With r²SCAN, we obtain for In on Al's site in α-Al2O3 (R-3c) (charge 0) a Bader charge of O (mean over 3 atoms 2.0 Å from the defect's centre) of -1.56 e, a Bader charge of O (mean over 3 atoms 2.2 Å from the defect's centre) of -1.60 e, a Bader charge of Al (one atom 2.8 Å from the defect's centre) of 2.51 e, a Bader charge of Al (mean over 3 atoms 2.9 Å from the defect's centre) of 2.51 e, a Bader charge of O (mean over 3 atoms 3.2 Å from the defect's centre) of -1.67 e and a Bader charge of Al (mean over 2 atoms 3.2 Å from the defect's centre) of 2.51 e. Calculations on an interstitial C atom (C_i) in monoclinic ZrO2 (in the q = +4 charge state) with r²SCAN yield a Bader charge of O (one atom 4.6 Å from the defect's centre) of -1.33 e. Calculations on an O atom (in C2H7O3Si; bonded to C and Si; one of 2 alike) of the adsorbed product of the step O-Si(nPr)(OMe)2* + H2O → O-Si(OH)(OMe)2* + C3H8 (earlier: Si(nPr)(OMe)3 binds at O-H and loses OMe as MeOH) on SiO2(101) (α-cristobalite, single SiOH: 4.9 nm⁻²) (at a coverage of 0.61/nm²) with r2SCAN on r2SCAN+rVV10 geometries (remark: the product may have lower forms) yield a Bader charge of O (ground state) of -1.39 e, a Bader charge of O (with the core hole, counting its charge) of -0.76 e, an adsorbate's gain of Bader electrons with the core hole (which overstates the charge transfer) of 0.09 and a range of the initial-state O 1s shifts over the like atoms (highest less lowest) of 0.27 eV. Calculations on an O atom (bonded to H and C, and to Co of the surface) of intact adsorbed EtOH on bare Co(0001) (coverage 1.19 per nm²) with r2SCAN on r2SCAN+rVV10 geometries yield a Bader charge of O (ground state) of -1.19 e, a Bader charge of O (with the core hole, counting its charge) of -0.82 e and an adsorbate's gain of Bader electrons with the core hole (which overstates the charge transfer) of 0.41. With r2SCAN on r2SCAN+rVV10 geometries, we obtain for a surface O atom (bonded to Ga and 2 In; 2.9 Å below the adsorbate-free surface's top heavy atom) beside reacted (3-dimethylaminopropyl)dimethylindium (split into C6H15InN (on O) and CH3 (on In)) on bare amorphous InGaZnO4 (coverage 0.86 per nm²) (remark: one small patch, and a learned potential made the glass; other products may be lower) a Bader charge of O (ground state) of -1.26 e and a Bader charge of O (with the core hole, counting its charge) of -0.79 e. Calculations on the O-O pair (OC–OC) in 4H-SiC (4H polytype, charge 0, on the C site with 4 Si at 1.88 to 1.90 Å, atom: O with 3 Si at 1.78 to 1.88 Å, part of the defect) with r²SCAN yield a Bader charge of O (ground state) of -1.67 e. With r2SCAN on r2SCAN+rVV10 geometries, we obtain for an O atom (bonded to 2 Si of the surface) of reacted H2O2 (split into H2O (with no bond to the surface) and O (on Si)) on Si(100)-(2×1) with every dimer capped by one NH2 and one H, the NH2 groups aligned on one side of the row (at a coverage of 0.85/nm²) (remark: other products may be lower) a Bader charge of O (ground state) of -1.63 e, a Bader charge of O (with the core hole, counting its charge) of -0.95 e and an adsorbate's gain of Bader electrons with the core hole (which overstates the charge transfer) of 0.31. With r²SCAN, we obtain for C on O's site next to a vacancy of O in HfZrO4 (Pc) (polar orthorhombic phase, Hf and Zr in alternate (001) planes, charge -2, on the O site with 2 Hf at 2.13 to 2.25 Å and 2 Zr at 2.13 to 2.26 Å and the O site with 2 Hf at 2.12 to 2.24 Å and 2 Zr at 2.15 to 2.26 Å, atom: O with 1 Hf at 2.10 Å and 2 Zr at 2.12 Å, 2.9 Å from the defect) a Bader charge of O (ground state) of -1.33 e and a change in the Bader charge of O (from the perfect crystal) of -0.01 e. With r2SCAN on r2SCAN+rVV10 geometries, we obtain for a surface O atom (bonded to 2 Hf; 0.4 Å below the surface's top heavy atom; one of 2 alike) of bare a-HfO2 surface (remark: one small patch, and a learned potential made the glass) a Bader charge of O (ground state) of -1.25 e and a Bader charge of O (with the core hole, counting its charge) of -0.72 e. With r²SCAN, we obtain for an O atom (bonded to 1 Al at 1.86 Å and 2 Hf at 2.07 to 2.09 Å; bonded to the added Al; 1.9 Å into the amorphous HfO2 from the electrode's outer plane) at Al on Ti's site (in the electrode's outer plane against the amorphous HfO2) in a stack of a-HfO2/a-SiO2 between TiN(001) electrodes with 1.7 extra O atoms per nm² (remark: one small model of the interface) a Bader charge of O (ground state) of -1.46 e and a gain of electrons on the atom with a core hole (in the bands within about 1 eV of the Fermi level) of 0.00. With r2SCAN on r2SCAN+rVV10 geometries, we obtain for a surface O atom (bonded to 3 Ru, and to Ga of the adsorbate; level with the adsorbate-free surface's top heavy atom) beside intact adsorbed GaMe3 on Ru(0001) slab with an ordered (2×2) overlayer of O adatoms in threefold hcp positions (¼ monolayer) (at a coverage of 0.99/nm²) (remark: at best metastable, as a reacted form is lower) a Bader charge of O (ground state) of -1.00 e and a Bader charge of O (with the core hole, counting its charge) of -0.72 e. Calculations on a surface O atom (bonded to Ti, and to Mo of the adsorbate; 0.3 Å above the adsorbate-free surface's top heavy atom) beside the adsorbed product of the step O-H* + MoO2Cl2 → O-MoO2Cl* + HCl on surface-hydroxylated anatase TiO2(001) (4.7 OH_t/nm²) (at a coverage of 0.78/nm²) with r2SCAN on r2SCAN+rVV10 geometries (remark: the real surface's full reconstruction is left out; the product may have lower forms) yield a Bader charge of O (ground state) of -1.00 e and a Bader charge of O (with the core hole, counting its charge) of -0.66 e. Calculations on the vacancy-N pair (VO–NO) in rock-salt MgO (in the q = +1 charge state) with r²SCAN yield a Bader charge of O (one atom 4.3 Å from the defect's centre) of -1.67 e.